DFT results

r2SCAN+U gives monoclinic Sr2CoWO6 (T = 300 K) a lattice heat conductivity of 3.4 W/m·K, an isotope-pure lattice thermal conductivity (LTC) of 3.4 W/m·K, a lattice thermal conductivity at a grain size of 100 nm of 2.6 W/m·K, a phonon thermal diffusivity Dph of 1.3 mm²/s, a volumetric heat capacity at constant volume of 2.66 MJ/(m³ K) and a heat-capacity-weighted mean anharmonic linewidth relative to frequency (%) of 2.7.